Calculated properties

| crystal | space group | system | method | remark | surface energy [J/m2] | observed |
|---|---|---|---|---|---|---|
| Zr2NiCu | P21/m | (010) surface, 8.3 Å film | DFT (r2SCAN) | - | 1.98 | - |
| CoPt2Ni3 | Cm | (010) surface, 6.6 Å film | hybrid DFT (HSE06) | doubtful: it includes the strain energy of another functional's geometry | 1.91 | - |
| (110)-oriented Al1 Ta1 Ti1 W1 surface | P4mm, tetragonal | 6.9-Å-thick slab | hybrid DFT (HSE06) | doubtful: it includes the strain energy of another functional's geometry | 2.60 | - |
| (001)-oriented H1 K1 O3 Se1 surface | P1̄, triclinic | 11.7-Å-thick slab | r²SCAN+D4 | - | 0.20 | - |
| (010)-oriented Mg1 Pt2 Sn3 Sr2 surface | Cm, monoclinic | 11.1-Å-thick slab | DFT (PBEsol) | - | 0.99 | - |
| (112̄0)-oriented Mo2 N4 Ru1 Ti1 surface | P3̄m1, trigonal | 4.3-Å-thick slab | DFT (r2SCAN) | - | 2.31 | - |
| (101)-oriented Cu4 Ni2 Y1 surface | I4/mmm, tetragonal | 3.8-Å-thick slab | DFT (r2SCAN) | - | 1.88 | - |
| (001)-oriented Au1 Ca4 Pt1 surface | C2/c, monoclinic | 8.2-Å-thick slab | DFT (r2SCAN) | - | 0.73 | - |
| (101̄0)-oriented Au6 Ba1 Ge1 surface | R3̄m, rhombohedral | 9.8-Å-thick slab | hybrid DFT (HSE06) | doubtful: it includes the strain energy of another functional's geometry | 0.51 | - |
| CaMg5Cu2 | Immm | (100) surface, 10.2 Å film | PET-MAD-S 1.6 (machine-learned potential) | - | 0.86 | - |
| MoCr4 | I4/m | (100) surface, 12.9 Å film | PET-OMat-S (machine-learned potential) | - | 3.12 | - |
| CoPTe | Pmn21 | (100) surface, 7.2 Å film | DFT (PBEsol) | - | 1.19 | - |
| (010)-oriented In2 Sc3 Se6 surface | C2/m, monoclinic | 17.3-Å-thick slab | SevenNet-0 (machine-learned potential) | - | 0.60 | - |
| (100)-oriented Al2 Ba1 Te4 surface | P4/nbm, tetragonal | 16.9-Å-thick slab | DFT (PBEsol) | - | 0.22 | - |
| AuBi2Te | R-3m | (11-20) surface, 8.3 Å film | DFT (r2SCAN) | - | 0.46 | - |
| (100)-oriented Ba2 O4 Sc1 surface | I4/mmm, tetragonal | 8.3-Å-thick slab | DFT (PBEsol) | - | 0.77 | - |
| (112̄0)-oriented Ba1 Bi1 K1 surface | P6₃/mmc, hexagonal | 12.1-Å-thick slab | PET-MAD-S 1.6 (machine-learned potential) | - | 0.43 | - |
| (110)-oriented Cu2 Zn1 Zr1 surface | Fm3̄m, cubic | 4.3-Å-thick slab | DFT (PBEsol) | - | 1.76 | - |
| (101̄0)-oriented Au1 Ir2 La3 Mg3 surface | P6̄2m, hexagonal | 6.5-Å-thick slab | SOGGA | doubtful: it includes the strain energy of another functional's geometry | 1.13 | - |
| (100)-oriented Au2 Cu2 Sn1 surface | P4/mbm, tetragonal | 6.9-Å-thick slab | DFT (PBEsol) | - | 0.97 | - |
| (110)-oriented Hf1 N2 Sc1 surface | P4/mmm, tetragonal | 11.2-Å-thick slab | DFT-LDA | doubtful: it includes the strain energy of another functional's geometry | 1.97 | - |
| (001)-oriented rock-salt GaP surface | - | 10.2-Å-thick slab | rSCAN | doubtful: it includes the strain energy of another functional's geometry | 0.40 | GaP (zinc-blende, F-43m): surface energy 1.9 J/m² ((110) face) |
| (010)-oriented As1 S2 Sn6 Te3 surface | C2/m, monoclinic | 6.4-Å-thick slab | DFT (PBEsol) | - | 0.40 | - |
| (100)-oriented Ca1 La1 Zn1 surface | I4mm, tetragonal | 5.4-Å-thick slab | hybrid DFT (HSE06) | doubtful: it includes the strain energy of another functional's geometry | 0.82 | - |
| BaLaAl2Ge2 | P-3m1 | (11-20) surface, 4.3 Å film | DFT (r2SCAN) | - | 0.92 | - |
| (100)-oriented Hg1 Sn1 Te4 Tl2 surface | I4̄2m, tetragonal | 16.8-Å-thick slab | PET-OMAD-S (machine-learned potential) | - | 0.17 | - |
| (101̄1)-oriented Co2 Cu1 Sn4 surface | R3̄m, rhombohedral | 10.5-Å-thick slab | DFT (PBEsol) | - | 1.13 | - |
| (010)-oriented Pt1 S1 Te1 surface | P2₁/m, monoclinic | 13.6-Å-thick slab | MACE-MPA-0 (machine-learned potential) | - | 0.83 | - |
| (110)-oriented C6 Nb3 Ta1 Ti2 surface | C2/m, monoclinic | 8.9-Å-thick slab | DFT (r2SCAN) | - | 2.53 | - |
| (001)-oriented Hg1 K1 S1 surface | C2/m, monoclinic | 21.3-Å-thick slab | DFT (r2SCAN) | - | 0.20 | - |
| (100)-oriented Au2 Co1 La5 surface | Pbam, orthorhombic | 13.5-Å-thick slab | HISS | doubtful: it includes the strain energy of another functional's geometry | 0.64 | - |
| (100)-oriented Al2 S3 surface | C2/m, monoclinic | 22.3-Å-thick slab | TM | doubtful: it includes the strain energy of another functional's geometry | 0.35 | - |